Simulation summary

r²SCAN+rVV10 run on Cu (111), bare, RuO4 adsorbed on a full inhibitor layer of 1,3-dimethylimidazol-2-ylidene (bound by IMe → C5H7N2* + ½ H2; 3.4 per nm²), less one molecule per cell,, 1.48 nm² supercell (remark: the inhibitors move aside, over an unknown barrier) finished: d_min(O_molecule–Cu_surface) = 1.98 angstrom, height of the precursor Ru atom above the topmost heavy atom of the undisturbed layer = -1.9 angstrom, net Bader charge of the adsorbed molecule = -2.25 e